Calculated properties

crystal; space group; case; measured; functional; remark; result
SrAg2Sn3; P6/mmm; -; -; BLYP; -; average volume per atom 29.6 Å^3/atom
CaNi2SiAs; I4mm; -; -; DFT (LDA); -; electronic DOS in a window of about ±0.2 eV centered on the Fermi energy 0.608 states/eV per atom
MgZn3Se2Te2; Amm2; -; -; DFT-HSE06; doubtful: it includes the strain energy of another functional's geometry; E_f -0.83 eV/atom
Zr6GaSi; Pm-3; -; -; DFT-HSE06; -; lowest optical phonon frequency at Γ (imaginary shown as negative) 96.19 cm^-1
Hf3Se2; I4/mmm; +0.5% uniaxial strain along [110]; -; rVV10; -; lowest optical phonon frequency at Γ (imaginary shown as negative) 69.35 cm^-1
MgCeSn; I4/mmm; +1% biaxial strain in the (100) plane; -; DFT (LDA); -; net magnetic moment μ 0.28 Bohr magnetons per atom
ordered In0.5Ga0.5Te; P4/mmm; at 6 GPa; -; HSEsol; -; electronic DOS in a window of about ±0.2 eV centered on the Fermi energy 0.356 states/eV per atom
MgSnZn3O5; Imm2; -; -; DFT-r2SCAN; -; E_f -1.66 eV/atom
ScAgSe2; C2/m; -; -; DFT (LDA); doubtful: it includes the strain energy of another functional's geometry; E_f -1.07 eV/atom
TaNb5N6; P-6m2; -; -; DFT-HSE06; -; electronic DOS in a window of about ±0.4 eV centered on the Fermi energy 0.150 states/eV per atom
TiNb4AlC2; P-6m2; -; -; PBEsol+DMFT; -; "largest screened d-shell local moment in the paramagnetic phase 0.320 μB; instantaneous d-shell moment (maximum over sites) 1.696 μB; quasiparticle mass renormalisation 1.160"
TiMo3Si2C6; P3m1; under uniaxial strain of -1.5% in the [0001] direction; -; DFT-PBEsol; without LO-TO splitting; highest optical phonon frequency at Γ 771 cm^-1
AsH; Ama2; -; -; rev-vdW-DF2; "doubtful: it relaxed to a cell whose proportions differ from the given one's by over 8%; without LO-TO splitting"; highest optical phonon frequency at Γ 2039 cm^-1
AlPS2TeSe; P1; -; -; DFT-r2SCAN; -; "lowest optical phonon frequency at Γ (imaginary shown as negative) 64.15 cm^-1; average electronic part of the relative permittivity 5.894; n_avg (long-wavelength limit, mean over directions) 2.428"
MgZrNi2; P4/mmm; -; -; TPSS; -; "electronic DOS in a window of about ±0.2 eV centered on the Fermi energy 0.671 states/eV per atom; average Fermi velocity 4.598 10⁵ m/s"
Sn4ZnPbS2Te4; Cm; -; -; DFT-PBEsol; doubtful; lattice constant a 22.77 Å
ordered In0.25Ga0.75N; Cm; -; -; PET-OMAD-S (machine-learned potential); -; "shear modulus (VRH average) 80.99 GPa; E_VRH 208.9 GPa; highest phonon frequency at q = 0 for the cell used in the calculation 659.4 cm^-1; mixing enthalpy with respect to P63mc InN and P63mc GaN 48.05 meV/atom; isotropic Poisson ratio (VRH) 0.289; HV (empirical estimate) 12.23 GPa"
Hf2N2S; P-3m1; -; -; PET-MAD-S 1.6 (machine-learned potential); -; structural energy difference relative to the P63/mmc form 1.15 meV/atom
CsSnFBr2; P21/m; -; -; DFT-PBEsol; -; E_f -1.76 eV/atom
In2BiSbS2; Cm; -; -; HSE06+D3(BJ); -; average volume per atom 27.3 Å^3/atom
YFe2S3; P-3m1; -; -; DFT-PBEsol; not the ground state; "single-crystal elastic constant C13 73.65 GPa; single-crystal elastic constant C33 131.0 GPa; single-crystal elastic constant C44 40.99 GPa; maximum site-projected spin moment 3.188 μB; isotropic Poisson ratio (VRH) 0.348; vL (polycrystal) 5.160 km s⁻¹"
KLiCdSe2; P3m1; -; -; PET-MAD-S 1.6 (machine-learned potential); -; "shear modulus (VRH average) 18.96 GPa; E_VRH 47.37 GPa; single-crystal elastic constant C11 59.56 GPa; single-crystal elastic constant C12 20.62 GPa; single-crystal elastic constant C13 18.12 GPa; single-crystal elastic constant C33 51.45 GPa"
MgHg3S2Se2; R3m; -; -; DFT-r2SCAN; -; average volume per atom 21.6 Å^3/atom
MgSr2Al7; P-4m2; -; -; PET-OMat-S (machine-learned potential); -; B0 49 GPa
GeSiC2; P-6m2; +1.5% uniaxial strain along [1-100], other dimensions held; -; rev-vdW-DF2; -; "elastic strain energy 4.811 meV/atom; uniaxial tensile stress (negative in compression) 6.807 GPa"
Li2MgGeTe4; I-4; under biaxial strain of +2% in the (001) plane; -; DFT-r2SCAN; -; "elastic strain energy 1.787 meV/atom; average in-plane stress (σxx + σyy)/2 (tensile > 0) 0.440 GPa"
rock-salt lithium bromide; -; -; shear modulus 14.7 GPa (rock salt, 300 K, Hill average of single-crystal elastic constants, ultrasonic pulse), Young's modulus 37.67 GPa (NaCl structure, polycrystal, 298 K, Voigt-Reuss-Hill average of single-crystal constants, from single-crystal elastic constants), C11 39.2 GPa (300 K), C12 18.7 GPa (rocksalt), C44 19.1 GPa (single crystal, 298 K); PET-OMAD-S (machine-learned potential); -; "shear modulus (VRH average) 19.05 GPa; E_VRH 47.11 GPa; single-crystal elastic constant C11 53.88 GPa; single-crystal elastic constant C12 17.79 GPa; single-crystal elastic constant C44 19.74 GPa; highest phonon frequency at q = 0 for the cell used in the calculation 211.0 cm^-1"
B2 ruthenium aluminide; -; under uniaxial strain of -1.2% in the [001] direction; -; PET-OMAD-S (machine-learned potential); -; "elastic strain energy 1.136 meV/atom; uniaxial tensile stress (negative in compression) -2.347 GPa"
La2CuAsS5; Ima2; -; -; DFT-r2SCAN; doubtful; electron band mass 0.72 m_e
aluminum nitride (AlN); R3m; -; "AlN (P63mc): electronic permittivity 4.6; AlN (wurtzite, P63mc): refractive index 2.15 (300 K, infrared)"; DFT-PBEsol; -; "lowest optical phonon frequency at Γ (imaginary shown as negative) 136.2 cm^-1; average electronic part of the relative permittivity 4.634; n_avg (long-wavelength limit, mean over directions) 2.153; optical birefringence (extraordinary minus ordinary) 0.023"
ordered Ta3Al0.5Ga0.5; Pm-3; -; -; DFT-r2SCAN; -; electronic DOS in a window of about ±0.2 eV centered on the Fermi energy 1.246 states/eV per atom
CoMn; Pm-3m; -; -; DFT-HSE06; doubtful; average volume per atom 14.0 Å^3/atom